{"formula": "baddeleyite-type HfO2", "case": "Ba–C complex (BaHf–CO), charge +1, spin 1/2, on the O site with 3 Hf at a mean 2.08 Å, about C1 symmetry, nucleus: Ba with 8 O at 2.37 to 3.33 Å, part of the defect, 3.08 Å from the atom with the most spin", "xc": "r2SCAN on HSE06 geometries", "remark": "this charge is never the stable one", "quadrupole coupling eQVzz/h of ¹³⁷Ba [MHz]": 180, "net spin on the atom (in its Voronoi cell) [electrons]": 0.009}